We ran r2SCAN on HSE06 geometries on the S–S complex (S_C–S_C) in diamond (C) (charge +1, spin 1/2, about C2h symmetry, nucleus: C with 4 C at 1.53 to 1.57 Å, 2.55 Å from the atom with the most spin, mean of 4 alike) (remark: in a test radical the isotropic part was over 25% off the all-electron value) and found that its A_iso(¹³C) is 7.05 MHz and its b(¹³C) (where A∥ = a + 2b) is 0.70 MHz. When the C–Sc complex (Cᵢ–Sc_Si) in 4H-SiC (4H polytype, charge 0, spin 1/2, on the quasi-cubic site of Si, about Cs symmetry, nucleus: C with 4 Si at 1.86 to 1.91 Å, 3.49 Å from the atom with the most spin) is calculated with r2SCAN on HSE06 geometries (remark: in a test radical the isotropic part was over 25% off the all-electron value), the A_iso(¹³C) is 8.15 MHz and the b(¹³C) (where A∥ = a + 2b) is 1.85 MHz.